Crystal, Symmetry, Case, Method, Electron work function [eV]
monoclinic ordered W₀.₆Mo₀.₄, "C2/m, no. 12", "(110) surface plane, 4.2 Å film", PBE+rVV10L, 4.4